Computed values

At the HSE06 hybrid DFT level, orthorhombic Au4 Rb4 S3 Se1 (Imm2) (remark: doubtful: it includes the strain energy of another functional's geometry) shows an energy of mixing from RbAuS and RbAuSe in the Cmcm structure of 1.305 meV/atom. According to DFT-LDA, orthorhombic Au2 Rb2 S1 Se1 (Amm2) (remark: doubtful: it includes the strain energy of another functional's geometry) has an energy of mixing from RbAuS and RbAuSe in the Cmcm structure of 2.025 meV/atom.